Calculated properties

Zn3Se2Te (F222) by GW (G₀W₀@r2SCAN) → computed band gap 2.31 eV
rhombohedral Co2Fe5 (0001) (R-3m), 11.3 Å film by vdW-DF2 → computed band gap 0.00 eV
Cd3ZnS2Se2 (Amm2), (010) surface, 15.8 Å film by HSE06 → computed band gap 1.85 eV
GaP (P42/mnm), (001) surface, 7.7 Å film by PBEsol → computed band gap 1.44 eV; vs measured: GaP (F-43m): band gap = 2.25 eV (p-type)
orthorhombic In2Pt3Sb (Cmcm) by HISS → computed band gap 0.00 eV
ZnIn5Ga4 (C2/m), (100) surface, 8.4 Å film by HSE06 → computed band gap 0.00 eV
RhPdZnGa (P4mm), (110) surface, 6.4 Å film by HSE06 → computed band gap 0.00 eV
hexagonal Co4WTa (10-10) (P6_3mc), 12.1 Å film by r2SCAN → computed band gap 0.00 eV
orthorhombic IrCs2OCl5 (001) (Cmcm), 17.3 Å film by LDA → computed band gap 0.73 eV
tetragonal Y2SiSe (I4_1/amd) by HISS → computed band gap 0.00 eV
monoclinic PdBaO3 (010) (C2/m), 8.4 Å film by HISS → computed band gap 3.44 eV
monoclinic HfCu2P2 (C2/m) by LDA → computed band gap 0.00 eV
Ni3La2Si2, thin film exposing the (001) face, about 12 Å thick (on the ordered crystal's own axes), with Pd for the outermost Ni by optB88-vdW → computed band gap 0.00 eV
orthorhombic NbTi2Si6 (001) (C222), 13.1 Å film by PBEsol → computed band gap 0.00 eV
monoclinic ZnPtSr2 (100) (P2_1/m), 11.5 Å film by N12 → computed band gap 0.00 eV
trigonal BaGeOsO6 (P312) by HSE06 → computed band gap 1.53 eV
Ti2WO6, thin film exposing the (10-10) face, about 13 Å thick (on the ordered crystal's own axes), with Mo for the outermost Ti by HISS → computed band gap 0.00 eV
CuAlSTe (Cc) by r2SCAN → computed band gap 1.82 eV
monoclinic HgNa2F4 (001) (C2/m), 15.3 Å film by HSEsol → computed band gap 4.28 eV
NaLiZnO2 (C2/m), (100) surface, 15.8 Å film by HSE06 → computed band gap 3.39 eV
rhombohedral Sn4AuNi2 (11-20) (R-3m), 10.5 Å film by WC → computed band gap 0.00 eV
orthorhombic Ga3InPSb3 (Amm2) by mBJ → computed band gap 0.67 eV
monoclinic MgCd2S3 (Cc) by r2SCANh → computed band gap 2.88 eV
tetragonal WTa3HfC5 (110) (I4mm), 6.7 Å film by PBEsol → computed band gap 0.00 eV
tetragonal In2ZnLa3 (110) (P4/mmm), 5.3 Å film by HSE03+SOC → computed band gap 0.00 eV
tetragonal Pt2Sc2Mg (100) (P4/mbm), 14.9 Å film by HSE06 → computed band gap 0.00 eV
CoAg (P-3m1), (10-10) surface, 4.7 Å film by PBEsol+DMFT → computed band gap 0.00 eV
tetragonal AgAuHf (110) (P4/mmm), 5.0 Å film by r2SCAN → computed band gap 0.00 eV
orthorhombic NbCaO3 (001), 10.9 Å film by HSE06 → computed band gap 0.00 eV
tetragonal InSrBa2 (100) (I-4), 14.1 Å film by HSE06 → computed band gap 0.00 eV
monoclinic AlGa2InO6 (001) (C2/c), 5.2 Å film by HISS → computed band gap 4.36 eV
trigonal GaRaAs (11-20) (P3m1), 13.1 Å film by HISS → computed band gap 0.43 eV